Computed values

1. tetrataenite (FeNi), neutral B<sub>i</sub> defect, cell size N<sub>atoms</sub> = 32: r2SCAN+rVV10 density of states within about 0.4 eV of the Fermi level 0.557 states/eV per atom, spin polarisation near the Fermi level -50.26 %, net spin moment of the cell 54.21 μB, largest spin moment on one atom 2.914 μB
2. TaW2S6, sheet: r²SCAN density of states within about 0.4 eV of the Fermi level 0.318 states/eV per atom
3. Al<sub>2</sub>Ni (I4/mmm), Ga<sub>Al</sub> defect, 1 in every 18 substituted: rev-vdW-DF2 density of states within about 0.4 eV of the Fermi level 0.277 states/eV per atom
4. ZnRu<sub>2</sub>Si (P4/mmm): PBE density of states within about 0.4 eV of the Fermi level 0.756 states/eV per atom
5. HfNbSnS6 (P3m1), Ti substituting for Hf, 1 in 4: r2SCAN+D3(BJ) density of states within about 0.4 eV of the Fermi level 0.264 states/eV per atom
6. MoWN<sub>2</sub> (P6<sub>3</sub>/mmc): revPBE (remark: doubtful: the average over energy may be far from the value at the Fermi level itself, and can even change the other way) density of states within about 0.4 eV of the Fermi level 0.386 states/eV per atom
7. Ni<sub>2</sub>PtCo<sub>3</sub>Fe<sub>2</sub> (Pmmm), Mn<sub>Fe</sub> defect (next to 4 Co, 4 Ni and 4 Pt), 12.5% Mn-doped: PBEsol density of states within about 0.4 eV of the Fermi level 0.963 states/eV per atom, spin polarisation near the Fermi level -33.17 %, net spin moment of the cell 47.78 μB, largest spin moment on one atom 3.025 μB
8. tetragonal Ni<sub>2</sub>BaP<sub>4</sub>, Ca<sub>Ba</sub> defect, 1 in every 4 substituted: PBEsol density of states within about 0.4 eV of the Fermi level 0.355 states/eV per atom
9. ZrHfCN (P3m1), W<sub>Zr</sub> defect, 11.1% W-doped: vdW-DF density of states within about 0.4 eV of the Fermi level 0.306 states/eV per atom
10. Ta2W2Ge3Si5 (Pm): rev-vdW-DF2 density of states within about 0.4 eV of the Fermi level 0.253 states/eV per atom
11. fcc Ir (Fm-3m), Mn substituting for Ir, 1 in 27: PBEsol density of states within about 0.4 eV of the Fermi level 0.861 states/eV per atom, spin polarisation near the Fermi level 3.22 %, net spin moment of the cell 0.702 μB, largest spin moment on one atom 2.109 μB
12. Cr3Si (Pm-3n), neutral Si vacancy, 32-atom cell: PBEsol density of states within about 0.4 eV of the Fermi level 0.675 states/eV per atom
13. hcp metallic lithium (P6<sub>3</sub>/mmc), Mg<sub>Li</sub> defect, 1 in every 48 substituted: PBEsol density of states within about 0.4 eV of the Fermi level 0.465 states/eV per atom
14. PbSi<sub>11</sub> (P3m1): GFN1-xTB (tight binding) density of states within about 0.4 eV of the Fermi level 0.192 states/eV per atom
15. GaAu<sub>5</sub> (R32): PBEsol density of states within about 0.4 eV of the Fermi level 0.360 states/eV per atom
16. hexagonal close-packed palladium, neutral v<sub>Pd</sub> defect, cell size N<sub>atoms</sub> = 36: TPSS (remark: doubtful) density of states within about 0.4 eV of the Fermi level 1.652 states/eV per atom
17. PtNi3Si4 (Pmc21), Sn substituting for Si (site 2 of 4), 6.25% Sn: PBE density of states within about 0.4 eV of the Fermi level 0.283 states/eV per atom
18. RuMo (Pm-3m): PBE density of states within about 0.4 eV of the Fermi level 1.766 states/eV per atom, spin polarisation near the Fermi level 11.41 %, largest spin moment on one atom 0.353 μB, energy of mixing from Mo and Ru in the Im-3m structure 30.95 meV/atom
19. Ga<sub>3</sub>Pd<sub>7</sub> (C2/m): r²SCAN density of states within about 0.4 eV of the Fermi level 0.299 states/eV per atom
20. ReMoS<sub>4</sub>, nanosheet: PBEsol density of states within about 0.4 eV of the Fermi level 0.415 states/eV per atom
21. Ge<sub>7</sub>C (P-3m1): PBEsol density of states within about 0.4 eV of the Fermi level 0.131 states/eV per atom
22. Pd<sub>2</sub>LiSb (Fm-3m), neutral v<sub>Li</sub> defect, cell size N<sub>atoms</sub> = 32: LDA density of states within about 0.4 eV of the Fermi level 0.450 states/eV per atom
23. Ge<sub>2</sub>Si<sub>4</sub>C (Cm), Ga<sub>Ge</sub> defect (next to 2 Ge and 2 Si), 25% Ga-doped: GFN1-xTB (tight binding) density of states within about 0.4 eV of the Fermi level 0.170 states/eV per atom
24. Ti<sub>4</sub>C<sub>3</sub>N (R-3m), neutral N<sub>C</sub> defect (site 2 of 2), cell size N<sub>atoms</sub> = 32: PBE density of states within about 0.4 eV of the Fermi level 0.253 states/eV per atom